Simulation summary

Co (space group Fm-3m); LDA; magnetic moment: 1.5 μB/atom [measured: saturation moment per atom = 1.7 μB (fcc, approximate value)]